{"formula": "TlBi2Cl7", "sg": "P-1, #2", "case": "neutral missing Cl atom (site 2 of 7), 40-atom cell", "xc": "DFT (LDA)", "net spin moment of the cell [μB]": 1, "largest spin moment on one atom [μB]": 0.660}
{"formula": "AlNbO4", "sg": "F-43m, #216", "case": "neutral missing Nb atom, 24-atom cell", "xc": "DFT-PBEsol", "net spin moment of the cell [μB]": 5, "largest spin moment on one atom [μB]": 0.997}
{"formula": "Ba3SrNb2O9", "sg": "P-3m1, #164", "case": "Nb-site Re, 25% Re", "xc": "DFT (r2SCAN)", "net spin moment of the cell [μB]": 2}
{"formula": "Pd3In", "sg": "Pm-3m, #221", "case": "In-site Cr, 1 in 8", "xc": "DFT (r2SCAN)", "remark": "doubtful", "net spin moment of the cell [μB]": 2.682}
{"formula": "Cd3HgS3Te", "sg": "Pmm2", "case": "P substituting for S (site 2 of 3), 1 in 12", "xc": "r2SCAN+D3(BJ)-ATM", "remark": "doubtful: the k-mesh, or the interpolation on it, may be too coarse", "net spin moment of the cell [μB]": 0.333, "largest spin moment on one atom [μB]": 0.063}
{"formula": "KInTe2", "sg": "I4/mcm, #140", "case": "neutral Te on the In site, 32-atom cell", "xc": "DFT-PBEsol", "net spin moment of the cell [μB]": 0.987, "largest spin moment on one atom [μB]": 0.250}
{"formula": "BaMg2FeH8", "sg": "P-3m1, #164", "case": "Mg-site Cu, 1 in 6", "xc": "DFT (LDA)", "net spin moment of the cell [μB]": 1, "largest spin moment on one atom [μB]": 0.234}
{"formula": "15R-SiC", "case": "Si-site Ir (site 2 of 5), 1 in 20", "xc": "OFR2", "remark": "doubtful", "net spin moment of the cell [μB]": 0.219, "largest spin moment on one atom [μB]": 0.094}